DFT results

thallium cadmium rhodium chloride (TlCdRhCl6) in P312, no. 149
functional: HSE06
remark: without LO-TO splitting
highest optical phonon frequency at Γ: 317 cm⁻¹

V-Ru-Zn compound VRu2Zn in P4/mmm, no. 123, P = 4 GPa
functional: PET-OMAD-S (machine-learned potential)
remark: without LO-TO splitting
highest optical phonon frequency at Γ: 288 cm⁻¹

ordered AgGe0.5Sn0.5 in P4/mmm, no. 123
functional: MACE-MPA-0 (machine-learned potential)
remark: without LO-TO splitting
highest optical phonon frequency at Γ: 112 cm⁻¹

Y-Pd-Al compound YPd2Al in P63/mmc, no. 194, P = 6 GPa
functional: HSE06
remark: without LO-TO splitting
highest optical phonon frequency at Γ: 305 cm⁻¹

terbium copper phosphide (TbCuP2) in I-4m2, no. 119
functional: PET-OMat-S (machine-learned potential)
remark: without LO-TO splitting
highest optical phonon frequency at Γ: 410 cm⁻¹

In3N2P in I-4m2, no. 119
functional: r2SCAN
remark: without LO-TO splitting
highest optical phonon frequency at Γ: 503 cm⁻¹

Sr-Ag-In compound Sr2Ag3In in Cm, no. 8, P = 1 GPa
functional: PBEsol
remark: without LO-TO splitting
highest optical phonon frequency at Γ: 149 cm⁻¹

ScCdPt2In2 in P-4m2
functional: PBEsol
remark: without LO-TO splitting
highest optical phonon frequency at Γ: 222 cm⁻¹